crystal, symmetry, case, functional, remark, result, expt.
LaCr2Si2, I4/mmm, -, DFT-PBEsol, not the ground state, formation enthalpy -0.33 eV per atom, -
BaSn3S4, Cmmm, -, DFT-r2SCAN, -, formation enthalpy -0.86 eV per atom, -
beta-BeO, -, ε_biax = +1% in the (001) plane, DFT-PBEsol, -, strain energy Es 1.646 meV atom⁻¹; average of the two in-plane principal stresses (tension taken as positive) 4.022 GPa, -
HfTiVSe6, P3m1, -, rev-vdW-DF2, -, D(E) averaged from about 0.2 eV below to about 0.2 eV above EF 0.379 states/eV per atom; spin polarization near EF 42.37 %; highest spin magnetic moment among all atomic sites 1.183 μ_B, -
Nb3VAu2, P1, -, DFT (LDA), -, D(E) averaged from about 0.4 eV below to about 0.4 eV above EF 0.748 states/eV per atom, -
K2CuCoH6, P-3m1, -, DFT (LDA), doubtful, hole conductivity effective mass (directional harmonic mean) 2.050 m_e, -
BiVCl6, R-3, uniaxial strain ∥ [0001]: +2%, DFT (LDA), -, net spin moment 0.25 μ_B/atom, -
Na3LaAs2, P-3m1, -, DFT-HSE06, -, calculated minimum direct band gap 2.062 eV; optical transition energy (median) 3.758 eV, -
PbZn4Se2Te3, I-4m2, -, DFT-PBEsol, -, CBM effective mass 0.30 m_e, -
TiRuAl3, P3m1, -, MS-PBEl, -, calculated bandgap 0.00 eV, -
MgYCu2, Fm-3m, -, DFT (LDA), -, D(E) averaged from about 0.2 eV below to about 0.2 eV above EF 0.786 states/eV per atom; average Fermi velocity 4.455 10⁵ m/s, -
PrCoSi, P4/nmm, -, HISS, -, highest spin magnetic moment among all atomic sites 2.071 μ_B, -
Mg5Ag6Cd, Immm, -, DFT-PBEsol, -, formation enthalpy -0.23 eV per atom, -
NaCl, R3m, "+3% biaxial strain in the (11-20) plane, other dimensions held", mBJ, -, calculated minimum direct band gap 8.709 eV, "unstrained NaCl (NaCl type, Fm-3m): band gap = 8.5 eV"
Mn4AuC2As, P-6m2, -, DFT-HSE06, doubtful, D(E) averaged from about 0.2 eV below to about 0.2 eV above EF 0.308 states/eV per atom, -
VTaMoMn, P42/mmc, -, DFT-r2SCAN, -, calculated bandgap 0.00 eV, -